Calculated properties

compound	symmetry	functional	shortest bond length from In to its first coordination sphere [Å]	distance from indium to the furthest atom in its first coordination sphere [Å]
Al4GaInN3P3	Cm, monoclinic	DFT-r2SCAN	2.197	2.515
In4Sn	C2/m, monoclinic	DFT-r2SCAN	3.251	3.748
As3In5P2	Cm, monoclinic	DFT-HSE06	2.560	2.647
indium(II) selenide (InSe)	C2/m, monoclinic	HSE06+D3	2.664	2.785
Al2GaInP2Sb2	P2, monoclinic	DFT-HSE06	2.580	2.740